Crystal  Space group  System  Functional  Remark  Largest spin moment on one atom [μB]  lab value
tetragonal SrCaRuO4  I4mm  -  DFT (PBE)  doubtful  0.179  -
tetragonal KCeTiO4  P4/nmm  -  DFT (PBEsol)  -  0.682  -
Ba2Mg3MnCd4  P4/nmm  -  DFT (PBE)  -  3.880  -
trigonal Na6Ti2MnF18  P-3m1  -  DFT (r2SCAN)  -  2.830  -
cubic LiCo3Pt4O12  Im-3  -  PBE+U  -  2.430  -
cubic rubidium cobalt trifluoride (RbCoF3)  Pm-3m  -  SCAN  -  2.690  RbCoF3 (phase not stated): ordered moment = 3 μB (for Co, 4.2 K)
Ti3VO8  P-4m2  +1.6% uniaxial strain along [001]  LDA+U  -  1.103  -
CdMnTe2  R3m  -  hybrid DFT (HSE06)  not the ground state  4.526  -
trigonal ZrVS4  P-3m1  -  DFT (LDA)  -  0.995  -
MnP-type iron(III) phosphide  -  -  PW91  -  0.599  ordered moment = 0.41 μB (MnP type, for Fe, double-helix order)
monoclinic Na3MnCPO7  P21/m  [001] axis strained uniaxially by +2%  mBJ  -  4.587  -
hexagonal Sr2Ca2Mn3F14  P-62m  -  DFT (r2SCAN)  -  4.610  -